Crystal, Space group, System, Theory, Remark, Result
tetragonal Ba3Fe2O6, "I4/mmm, No. 139", "(1 0 1)-oriented surface, FeO termination above O", r2SCAN+U, -, moment within spheres of topmost atoms (Fe) 3.64 μB
orthorhombic AgAsS, "Pnma, No. 62", "(0 1 0)-oriented surface, half a plane of AgAsS termination above AgAsS", r2SCAN, -, outer atoms move out from slab middle (Ag) -0.99 Å; outer atoms move out from slab middle (As) -0.33 Å; outer atoms move out from slab middle (S) 0.08 Å
O-form phosphorus pentoxide, -, "(1 1 0)-oriented surface, O termination above O and P", r2SCAN, -, outer atoms move out from slab middle (O) 0.42 Å
hafnon (hafnium silicate), -, vacancy-titanium pair (V_O–Ti_Hf), HSE06, shallow levels aren't counted, highest stable charge 2 e
trigonal MgBr2 (magnesium bromide), "P-3m1, No. 164", "(01-13)-oriented surface, Br termination above Mg", r2SCAN+rVV10, -, outer atoms move out from slab middle (Br) -0.05 Å
Ti2Co, Fd-3m, "(100) surface, ending in Ti over 2 Co", r2SCAN, -, work function 3.7 eV
Sr2BN2F, Pnma, "neutral F vacancy, F-rich", r2SCAN, -, formation energy 6.8 eV
CoGa5, I4/mcm, "(001) surface, ending in 2 Ga over Co", r2SCAN, -, work function 4.6 eV
cubic Si (silicon), "Fd-3m, No. 227", "migration of the cobalt interstitial, diamond-cubic, charge state +1, unpaired electrons: 2", r2SCAN, -, migration barrier (in all three dimensions) 0.63 eV
orthorhombic Ba5Se4S, "Immm, No. 71", "fluorine-on-sulfur substitution (F_S), in the growth environment that most promotes this defect", r2SCAN+rVV10 with HSE06 band edges, -, formation energy with Fermi level in mid gap -0.56 eV
orthorhombic SnGe3Te4, "Pmmm, No. 47", "(0 0 1)-oriented surface, half a plane of GeTe termination above GeTe and SnTe", r2SCAN+rVV10, -, work function 4.2 eV
La3Pd4, R-3, "(10-11) surface, ending in half a plane of Pd over Pd and La", r2SCAN, -, surface energy 1.1 J/m2
gamma′-Cu3Al, -, isolated Ge solute atom, r2SCAN, it replaces Al, heat of solution at saturation 0.23 eV; change of volume 1.3 Å³ per solute atom
IrSb2, P21/c, "(100) surface, ending in Sb over Ir, from the bulk band edges", HSE06, -, ionization potential 4.8 eV
tetragonal Zn2TeSe, "P-4m2, No. 115", "terbium-on-zinc substitution (Tb_Zn), in the growth environment that most promotes this defect", r2SCAN+rVV10 with HSE06 band edges, further charges may be stable, formation energy with Fermi level in mid gap 1.53 eV
zinc-blende gallium nitride, -, nitrogen self-interstitial (N_i), r2SCAN with HSE06 band edges, -, zero phonon line (hole capture at charge 0) 2.36 eV; relaxation energy (hole capture at charge 0) 1.31 eV; emission peak if radiative (hole capture at charge 0) 1.04 eV; emission width at 300 K (hole capture at charge 0) 0.77 eV
PbP7, P21/c, "(011) surface, ending in P over Pb, from the bulk band edges", r2SCAN, -, electron affinity 3.6 eV
YNi2Si, Pnma, "(010) surface, ending in Ni over YSi", r2SCAN, -, outer atoms move out from slab middle (Ni) -0.21 Å
baddeleyite (zirconia), -, strontium-on-zirconium substitution (Sr_Zr), r2SCAN, the host may rearrange around Sr_Zr(0), metastable transition level above valence band (+1/0) -0.39 eV; metastable transition level above valence band (0/-1) 0.61 eV
MAX-phase Cr2GaN, -, "(0001)-oriented surface, Ga termination above Cr", r2SCAN, -, work function 4.6 eV
Cu6Sn5, C2/c, "(102) surface, ending in Sn over Cu6Sn3", r2SCAN, -, outer atoms move out from slab middle (Sn) 0.00 Å
orthorhombic MgB4O7 (magnesium tetraborate), "Cmcm, No. 63", "(1 1 0)-oriented surface, BO termination above 3 O, from the bulk band edges", HSE06, -, electron affinity -1.1 eV
tetragonal Ga2GeTe, "I-42d, No. 122", "(1 0 1)-oriented surface, half a plane of Te termination above Ga, from the bulk band edges", r2SCAN+rVV10, -, ionization potential 5.1 eV
Al11O15N, P1, S on N's site, HSE06, further charges may be stable, transition level above valence band (+1/0) 5.00 eV; transition level below conduction band (+1/0) 0.96 eV